First-principles data

Q: What does rev-vdW-DF2 give for GeSi4C5 in R3m (at 3 GPa)?
A: The mean atomic volume is 10.6 Å3/atom.

Task: estimate the PET-OMat-S (machine-learned potential) result for Ni7Co2Fe2Mn in Pmmm (-3% biaxial strain in the (001) plane).
Answer: E(ε) − E(0) 14.96 meV/atom and average in-plane stress (tensile positive) -7.828 GPa

Q: What does LDA give for NbWO4 in P-6m2?
A: The mean density of states in a window of roughly ±0.2 eV centred on E_F is 0.433 states/eV per atom.

Q: What does rev-vdW-DF2 give for SnPbS3 in R3m (+2.4% biaxial strain in the (0001) plane, other dimensions held) (remark: doubtful)?
A: The E(ε) − E(0) is 9.068 meV/atom.

Task: estimate the PBEsol result for CdZnSn2O6 in R3 (remark: without LO-TO splitting).
Answer: maximum zone-center phonon frequency (no LO-TO splitting) 601 cm⁻¹

Q: What does PET-OMat-S (machine-learned potential) give for CuSmBiO4 in I4mm (+2.4% uniaxial strain along [100])?
A: The E(ε) − E(0) is 3.320 meV/atom and the σ_uniaxial (tensile > 0) is 3.180 GPa.

Task: estimate the PBE result for Hf2InAgO6 in P4/mmm (remark: doubtful).
Answer: mean density of states in a window of roughly ±0.2 eV centred on E_F 0.152 states/eV per atom

Task: estimate the LDA result for Zn2CdMg2O5 in R3m (+1% uniaxial strain along [11-20]).
Answer: effective mass of electrons 0.21 m_0